Calculated properties

Calculations on a sheet of WSeTe with HSE06@PBE yield a calculated E_g of 1.76 eV.